DFT results

formula, space group, case, functional, DOS near EF (about ±0.4 eV) [states/eV per atom]
Ba2Au3Sn4Ge, P-4m2, "neutral gold vacancy (4-fold site), cell size N_atoms = 30", hybrid DFT (HSE06), 0.356
TaMoN, Cm, -, hybrid DFT (HSE06), 0.459
CaLaSe2, I4_1/amd, "substitutional sulfur on the selenium site, 1 out of 16", optPBE-vdW, 0.441
W2B, I4/mcm, "substitutional zirconium on the tungsten site, 1 out of 16", SCAN, 0.474
Hf3Ge, P1, -, BEEF-vdW, 0.871
Y6Ge2SbSe3, P-1, -, DFT (r2SCAN), 0.211
Ti6CoSb2, P-62m, "neutral Sb-on-Ti antisite (14-fold site), 27-atom cell", DFT (LDA), 0.917
CoPdSb2, P-3m1, "neutral O interstitial, 36-atom cell", DFT (PBEsol), 0.580